DFT results

According to HSEsol, bismuth titanate (Bi₄Ti₃O₁₂) [C2/m] (at 4 GPa) has a computed bandgap energy of 3.21 eV. Measurements on Bi4Ti3O12 (phase not stated) at ambient pressure find a band gap of 3.1 eV.
According to PET-OMat-S (machine-learned potential), Mo1 N6 Ta2 W3 [P3m1] has a ΔHf of -0.35 eV/atom.